FeNiCu2 (I-4m2, no. 119) by WC → calculated bandgap energy 0.00 eV
MgZnSSe (R3m, no. 160), (10-10) plane strained biaxially by +3% by HSE → calculated bandgap energy 2.41 eV
VRu2Zn (P4/mmm) by HSE03 → calculated bandgap energy 0.00 eV
Ca2PbCl6 (C2/m, no. 12) by DD-r2SCANH → calculated bandgap energy 6.12 eV
AuGe2SiP4 (Fmm2, no. 42) by MS2 → calculated bandgap energy 0.00 eV
MnIn (P6/mmm, no. 191), [11-20] axis strained uniaxially by -1% by DFT-LDA → calculated bandgap energy 0.00 eV
Ge3Si (P3m1), +1% biaxial strain in the (0001) plane by GW (G0W0 from HSE06) → calculated bandgap energy 0.79 eV
Ca2SF2 (P-3m1, no. 164), applied [0001]–[1-100] shear of +3% by GGA-PBEsol → calculated bandgap energy 3.56 eV
CrCuTe4 (P2/m, no. 10), (100) plane strained biaxially by +3%, remaining dimensions unchanged by HSE → calculated bandgap energy 0.00 eV
ScY2P (R-3m) by HISS+SOC → calculated bandgap energy 0.00 eV
Hg3SeTe2 (P63mc, no. 186) by HSE → calculated bandgap energy 0.00 eV
Hf3Pt2SSe9 (P3m1, no. 156), +1% [1-100] uniaxial strain, lateral dimensions fixed by HSE → calculated bandgap energy 0.76 eV